Calculated properties

PbSn2GeTe4 (Cm) / r2SCAN+rVV10 / energy above the lowest-energy combination of other phases: 23 meV per atom
Ge$_2$N$_3$H (P$\bar{3}$, trigonal) / r²SCAN / energy above the lowest-energy combination of other phases: 36 meV per atom
RbNaMgBr$_2$Cl$_2$ (Pmc2$_1$, orthorhombic) / r²SCAN / energy above the lowest-energy combination of other phases: 42 meV per atom
Ga$_2$BiSb$_2$ (P3m1, trigonal) / r²SCAN (remark: with spin-orbit coupling) / energy above the lowest-energy combination of other phases: 31 meV per atom
Rb$_6$In$_3$As$_5$ (Cmce, orthorhombic) / r2SCAN+rVV10 / energy above the lowest-energy combination of other phases: 23 meV per atom
Hg$_2$Be$_3$Se$_3$ (Pmm2, orthorhombic) / r2SCAN+rVV10 (remark: with spin-orbit coupling) / energy above the lowest-energy combination of other phases: 88 meV per atom
MnTiSiO5 (P-1) / r2SCAN+U / energy above the lowest-energy combination of other phases: 25 meV per atom
Ti3Nb2C3N2 (R-3m) / r²SCAN / energy above the lowest-energy combination of other phases: 26 meV per atom / total density of states (TDOS) at E$_F$: 0.35 per eV per atom
Zr$_{10}$Al$_9$C$_{16}$ (P6$_3$/mmc, hexagonal) / r²SCAN / energy above the lowest-energy combination of other phases: 2 meV per atom / E$_{coh}$: 6.73 eV/atom
TiV$_2$O$_7$ (R$\bar{3}$, rhombohedral) / r2SCAN+U+rVV10 / energy above the lowest-energy combination of other phases: 10 meV per atom
MnV$_5$O$_{12}$ (P1, triclinic) / r2SCAN+U / energy above the lowest-energy combination of other phases: 33 meV per atom
CdZn$_2$TeBr$_4$ (I$\bar{4}$m2, tetragonal) / r²SCAN / energy above the lowest-energy combination of other phases: 51 meV per atom
Mo$_4$Al$_3$Ge$_5$ (P3$_2$12, trigonal) / r²SCAN / energy above the lowest-energy combination of other phases: 3 meV per atom / total density of states (TDOS) at E$_F$: 0.60 per eV per atom
iron(III) antimonate (FeSbO$_4$) (Cmmm, orthorhombic) / r2SCAN+U / energy above the lowest-energy combination of other phases: -75 meV per atom
CaP$_3$NOF$_{18}$ (P1, triclinic) / r2SCAN+rVV10 / energy above the lowest-energy combination of other phases: 8 meV per atom
Hg$_3$Ge$_{18}$O$_6$N$_{20}$ (P$\bar{6}$, hexagonal) / r²SCAN (remark: with spin-orbit coupling) / energy above the lowest-energy combination of other phases: 42 meV per atom
Na$_4$GaAlTa$_2$O$_{10}$ (Pmc2$_1$, orthorhombic) / r²SCAN / energy above the lowest-energy combination of other phases: 22 meV per atom
LiTiWO$_4$ (P4$_1$22, tetragonal) / r2SCAN+U (remark: with spin-orbit coupling) / energy above the lowest-energy combination of other phases: 116 meV per atom
calcium polonide (CaPo) (P6$_3$/mmc, hexagonal) / r2SCAN+rVV10 / energy above the lowest-energy combination of other phases: 16 meV per atom
NaAl$_4$W$_3$Re$_4$O$_{27}$ (Pmc2$_1$, orthorhombic) / r²SCAN / energy above the lowest-energy combination of other phases: 44 meV per atom / E$_{coh}$: 6.06 eV/atom / total density of states (TDOS) at E$_F$: 0.09 per eV per atom
PbGa$_2$O$_5$ (C2/c, monoclinic) / HSE / energy above the lowest-energy combination of other phases: 71 meV per atom
CaTa2S4 (Pnnm) / r²SCAN (remark: with spin-orbit coupling) / energy above the lowest-energy combination of other phases: 43 meV per atom